Simulation summary

* a 5-atom Mo cluster on bare monoclinic ZrO2(-111), lowest flat-lying form: r2SCAN+rVV10 minimum Mo-Mo interatomic distance in the cluster 2.15 Å, nearest-neighbor distance to a surface O atom 2.05 Å, Σq_Bader over the cluster atoms 0.91 e, total Hirshfeld spin moment of the cluster 0.0 μ_B, E_adh, frozen free-cluster reference (positive = bound) 8.19 eV
* greenockite (cadmium sulphide), Er-for-Cd substitution (Er_{Cd}), with the pure elements as reservoirs: HSE (remark: the guest's 4f shell is frozen; not checked against measurements) ΔH_f (E_F = E_VBM + E_g/2) -3.31 eV, equilibrium charge state for a mid-gap Fermi level 1 e, formation energy at the VBM for charge state +1 -4.42 eV
* the reaction MoI4* → MoI3* + I* on Mo(110) precovered with 7.1 CH3 per nm², 1.12 nm² cell: harmonic transition-state theory on rev-vdW-DF2 (remark: this method missed its lab check on clean surfaces' barriers; the layer rearranges into a higher form than its reference, and a lower one may exist; may be too fast, as any rise to the separated fragments isn't counted) log10(reaction probability per collision from the gas) at 300 °C, site blocking by the layer ignored -1.2
* reaction Ti(N(CH3)2)2Cl2* + H* → Ti(N(CH3)2)2Cl* + HCl* on Al-terminated γ-TiAl(110) precovered with 6.6 H per nm², 1.37 nm² cell: harmonic transition-state theory on optB88-vdW//rev-vdW-DF2 (remark: the same calculation in rev-vdW-DF2 missed its lab check on clean surfaces' barriers; the layer rearranges into a lower form than its reference; the layer has a lower arrangement that the search missed; only an estimate, as no saddle converged; may be too fast, as any rise to the separated fragments isn't counted) log10(k_f/s⁻¹) at 200 °C, per site at unit coverages -7.9, log10(k_f/s⁻¹) at 300 °C, per site at unit coverages -4.1, log10(k_f/s⁻¹) at 400 °C, per site at unit coverages -1.4
* isolated Pt adatom at a close-packed step edge of Ni(100): transition-state theory on r2SCAN+rVV10 with RPBE's prefactor (remark: this method missed its lab check on barriers) on-terrace surface-diffusion hopping rate per path at 25 °C 5.5e-06 s⁻¹, on-terrace surface-diffusion hopping rate per path at 100 °C 0.019 s⁻¹, on-terrace surface-diffusion hopping rate per path at 250 °C 210 s⁻¹, on-terrace surface-diffusion hopping rate per path at 400 °C 36000 s⁻¹
* amorphous In-Zn oxide (In:Zn = 1:1), O atom (bonded to 1 In and 2 Zn; 2.52 Å from the defect) at an O vacancy with one H 2.0 Å away (charge -1; as H on metal; the missing O was bonded to 1 In and 3 Zn; the metals nearest to the vacant site are In at 1.6 Å, Zn at 1.9 Å, Zn at 2.1 Å, Zn at 2.6 Å and Zn at 3.3 Å): r²SCAN (remark: not checked against measurements; a learned potential made the glass; it may ionize in a larger cell; metals trap two of the electrons, and in HSE06 such forms are almost never as stable as charge +1; without the cell's charged background, about 0.2 eV higher per unit of positive charge; with the core hole its sign may differ) initial-state ΔBE(O 1s) vs. the O mean in the defect-free film -0.40 eV, initial-state O 1s core-level binding energy shift relative to the same atom in the defect-free structure -0.36 eV
* non-crystalline Ga-Zn oxide of metal composition Ga:Zn = 1:2, Zn atom (bonded to 4 O; 3.66 Å from the defect) at an O vacancy (charge 0; the missing O was bonded to 1 Ga and 2 Zn; nearest metals Ga at 1.5 Å, Zn at 1.5 Å, Zn at 1.9 Å, Ga at 3.0 Å and Zn at 3.3 Å): r²SCAN (remark: not checked against measurements; a learned potential made the glass; with the core hole its sign may differ) initial-state ΔBE(Zn 1s) vs. the Zn mean in the defect-free film -0.02 eV, initial-state Zn 1s core-level binding energy shift relative to the same atom in the defect-free structure -0.03 eV
* gaseous Co(Si(OH)3)2Cp(CO): ωB97X-D3(BJ) electric dipole moment 2.02 D
* added W atom in a-SiN:H (H content 20 at.%), charge 0, mean over cells' lowest sites: HSE06 on r2SCAN geometries (remark: not checked against measurements; the glass is a bond-switching model) dissolution energy with respect to a free W atom -5.23 eV
* polar orthorhombic (Pca21) Hf0.5Zr0.5O2 with Ba on 3.12% of the cation sites and Ta on 6.25% of the cation sites, stress-free, one quasi-random Zr15Hf14Ta2BaO64 cell, uniform polarization reversal through the tetragonal structure: HSE06 on r2SCAN+rVV10 geometries (remark: not checked against measurements) polarization switching barrier 48.5 meV per formula unit
* PtSSe (S-Pt-Se from the top) on PtSe2 halfway between AbC AbC and AbC BcA stacking, sites lettered from the bottom, anions in capitals, strained to a common lattice: rev-vdW-DF2 (remark: not checked against measurements; sensitive to the choice of valence shells) total energy relative to the AbC AbC-stacked bilayer 43.32 meV per unit cell, vdW gap d_vdW (atomic plane to atomic plane) 3.091 Å
* fluorinated monoclinic HfO2(001), with 7.6 bridging F per nm², O atom (bonded to Ru; one of 3 alike) of intact adsorbed RuO4, coverage 0.95 per nm²: r2SCAN ΔSCF on r2SCAN+rVV10 geometries (remark: its lab check passed, but had no case like this; one of several forms of this termination; the surface is metastable, as it has a lower form; less sure, as electrons probably drifted into a level that the hole pulls down) E_B(O 1s) (adsorbate-free surface E_vac = 0, calibrated to one experimental line) 538.20 eV, O 1s BE shift from the substrate signal 1.76 eV, final-state (screening) contribution to the O 1s binding energy shift from the substrate line -0.83 eV
* Os_1 on Hf(0001): GGA-PBEsol shortest adatom–Hf bond length at the saddle point of the hop with the lowest activation energy 2.49 Å, z_TS − z_top(clean) for the lowest-barrier hop 1.73 Å, Hirshfeld spin moment (absolute value) of the diffusing adatom at the top of the lowest hopping barrier 0.00 μ_B
* In-Ga-Zn oxide (amorphous, 5:1:3 metal atomic ratio), In atom (bonded to 5 O; 3.38 Å from the defect) at interstitial H (charge -1; as H on metal; nearest metals Zn at 1.7 Å, In at 1.9 Å, In at 2.7 Å, In at 3.3 Å and Ga at 3.3 Å): r²SCAN (remark: such values missed their lab check, which had only other elements; a learned potential made the glass; usually not the lowest form at this charge) ¹¹⁵In NQCC (C_Q) -259 MHz, quadrupolar asymmetry 0.48
* zinc-blende InP [F-43m], Sn on In's site next to a vacancy of P, charge +1, spin 1/2, about Cs symmetry: PBEsol on HSE06 geometries (remark: this charge is never the stable one) total spin population on the In atoms 0.48 electrons, total spin population on the P atoms 0.42 electrons, total spin population on the Sn atoms 0.11 electrons
* one oxygen atom introduced into the amorphous Ti38B25N37 structure, mean over cells: r2SCAN on a learned potential's geometries (remark: a learned potential made the glass) mean hop length along the easiest endless path 1.2 Å
* clean TiN(100) slab, etch step *NH2 + *NH → *N + NH3(g) (NH3 forming from NH2 and a neighbouring NH; once the site has reacted with 3 HCl), 1.16 nm² cell: r2SCAN+rVV10 (remark: not checked against measurements; a higher saddle may lie on the way; the initial surface may have a lower form; the reference surface relaxed to a lower form; the saddle covers only a later part of the step) ΔE‡ 0.42 eV
* non-crystalline In-Zn oxide of metal composition In:Zn = 2:1, O atom (neighbours In at 2.16 Å (which has 3 O), In at 2.20 Å (5 O), In at 2.21 Å (6 O), In at 2.44 Å (5 O); 2.79 Å from the defect) at an O vacancy with one H 3.3 Å away (charge 0; as H on metal; the missing O was bonded to 1 In and 2 Zn; the metals nearest to the vacant site are In at 2.0 Å, In at 2.0 Å, In at 2.6 Å, In at 2.7 Å and In at 3.8 Å): HSE06 on r2SCAN geometries (remark: not checked against measurements; a learned potential made the glass; it may ionize in a larger cell; this form is never the stable one in HSE06) ¹⁷O isotropic hfcc -43.4 MHz, principal value of A(¹⁷O) with the smallest magnitude -33.0 MHz, ¹⁷O hyperfine tensor eigenvalue of second-largest magnitude -33.5 MHz, largest-magnitude principal value of the ¹⁷O hyperfine tensor -63.8 MHz
* amorphous In-Ga oxide (In:Ga = 2:1), Ga atom (bonded to 5 O at 1.87 to 2.04 Å), defect-free, quenched sample 5: r²SCAN (remark: such values missed their lab check; a learned potential made the glass) ⁷¹Ga quadrupole coupling C_Q (eQV_zz/h) 16.4 MHz, quadrupolar asymmetry 0.74
* isolated W adatom on Cu(111) with 25% Zr in the top layer: r2SCAN+rVV10 (remark: not checked against measurements; the adatom is metastable, as it's lower once it enters or rearranges the surface; the added element's arrangement is assumed) E_d (hopping, easiest direction) 0.076 eV
* aluminum arsenide (AlAs), C-for-As substitution paired with an O-for-As substitution (C_{As}–O_{As}), charge 0, Cs symmetry, local vibrational mode: the 12th highest of 12 found about its light atoms, in a phonon gap: r²SCAN (remark: its lab check passed, but had no case like this; further local modes may be missing) ν_harm(¹⁸O) − ν_harm(¹⁶O) for isotopic substitution of the defect O -1.7 cm^-1
* silicon carbide (SiC) [F-43m], under a constant hydrostatic tension of 2 GPa, in tension along [100], other stresses relaxed, stress and strain counted from the hydrostatic state: r²SCAN length of the most stretched Si–C bond at 0% tensile strain 1.891 Å, length of the most stretched Si–C bond at 1% tensile strain 1.895 Å, length of the most stretched Si–C bond at 2.5% tensile strain 1.900 Å, length of the most stretched Si–C bond at 5% tensile strain 1.911 Å, length of the most stretched Si–C bond at 7.5% tensile strain 1.923 Å, length of the most stretched Si–C bond at 10% tensile strain 1.936 Å
* reaction Ta(N(CH3)2)5(NH2)* → Ta(HN(CH3)2)(N(CH3)2)4(NH)* on N-terminated ε-TaN(10-11): harmonic transition-state theory on rev-vdW-DF2 (remark: this method missed its lab check on barriers; only an estimate, as no saddle converged; further bonds break past the saddle) log₁₀ of the forward rate constant k_f (s⁻¹) at 200 °C -1.8, log₁₀ of the forward rate constant k_f (s⁻¹) at 300 °C 0.6, log₁₀ of the forward rate constant k_f (s⁻¹) at 400 °C 2.3, log10 of the reverse rate coefficient in s⁻¹ at 300 °C -0.8
* pristine Rh(111), ordered monolayer of the thiol C11H24OS (R-SH → RS* + ½ H2, R = 11-hydroxyundecyl), 4.02 molecules per nm², 1 per cell: BEEF-vdW on rev-vdW-DF2 geometries (remark: this kind of calculation missed its lab check; such changes were mostly too negative) ΔWF upon coating -1.95 eV
* the reaction W(CO)6(g) + 2 SiH4(g) → WSi2(s) + 6 CO(g) + 4 H2(g): CCSD(T) with measured sublimation enthalpies and rev-vdW-DF2's formation energy of the solid ΔH_rxn(298 K) 1.19 eV
* In-Ga-Zn oxide (amorphous, 2:1:2 metal atomic ratio), Zn atom (neighbours O at 1.95, 1.97, 2.03 and 2.07 Å; nearest metal Zn at 2.88 Å; 2.66 Å from the defect) at interstitial H (charge +1; as a hydroxyl; nearest metals In at 2.6 Å, Zn at 2.7 Å, In at 2.7 Å, Ga at 2.7 Å and In at 3.0 Å): HSE06 ΔSCF on r2SCAN geometries (remark: not checked against measurements; a learned potential made the glass; without the cell's charged background, about 0.2 eV higher per unit of positive charge) Zn 2p core-level binding energy shift relative to the Zn average in the defect-free film 0.64 eV
* wurtzite ZnO [P63mc], Ag on Zn's site next to Al on Zn's site, charge 0, C1 symmetry, local vibrational mode: the 3rd highest of 8: r²SCAN (remark: its lab check passed, but had no case like this) harmonic vibrational frequency 683 cm^-1
* ordered Ga0.75Al0.25P [P-43m], Bi-for-P substitution (Bi_{P}), an ordered alloy, with the pure elements as reservoirs: rev-vdW-DF2 with HSE06 band edges (remark: not checked against measurements) ΔH_f (E_F = E_VBM + E_g/2) 1.96 eV, equilibrium charge state for a mid-gap Fermi level 0.00 e
* interstitial H near the orthorhombic Hf0.5Zr0.5O2(100)/amorphous Al2O3 interface, 0.2 Å into the orthorhombic Hf0.5Zr0.5O2 from interface 2, bonded to 1 O at charge +1, bonded to 1 Al at charge -1, Fermi level at the VBM of orthorhombic Hf0.5Zr0.5O2, against H2 molecules: HSE (remark: one site in one model; not checked against measurements) E^f (q = +1) -2.94 eV
* Ge_Ru in a-Ru70Ta30, mean over sites: r²SCAN (remark: not checked against measurements; a learned potential made the glass) substitution energy relative to bulk Ge and bulk Ru -0.42 eV
* Pt(111), with a quarter layer of O in fcc hollows (2×2), O atom (in C8H10O2Ru; bonded to C; the lower in binding energy of 2 such) of the adsorbed product of the step Ru(dmbd)(CO)3 → Ru(dmbd)(CO)2* + CO* (dmbd = 2,3-dimethylbutadiene), coverage 0.94 per nm²: r2SCAN+rVV10 (remark: the program warned about the relaxation's electronic state; the product may have lower forms) bond length d(O-C) 1.17 Å, height h above the top non-H atom of the adsorbate-free slab 1.7 Å
* thermal ALD of Ti5Si3 on Si/Ti-terminated Ti5Si3(0001) from Ti(CH3)2Cp2, then SiH2I2, doses: 10 Pa for 2 s then 100 Pa for 10 s, with 5 s purges: a mean-field microkinetic model on rev-vdW-DF2 (worse than guessing on published processes) (remark: this model missed its lab check; the model has no sink for the precursor's carbon, so any that stays limits growth; etching, with solid SiC favoured; that may be false, as this functional puts deposition too far uphill; etching may be this functional's error) net Si gain per ALD cycle at a substrate temperature of 300 °C -0.34 atoms/nm², net Ti gain per ALD cycle at a substrate temperature of 300 °C -0.56 atoms/nm²